According to B3LYP-D4/C-PCM, the second transition state in the aqueous cleavage of the Si-Si bond of Si(SiH3)2(OH)-SiH3 (a cluster model of silicon) by HF2⁻ (no further explicit waters, etchant at 1 mol/L, associative path; at this point: Si-Si breaks and 2 H transfers) has a silicon–silicon separation along the bond to the leaving group of 3.685 Å and an imaginary frequency magnitude of 57 cm-1.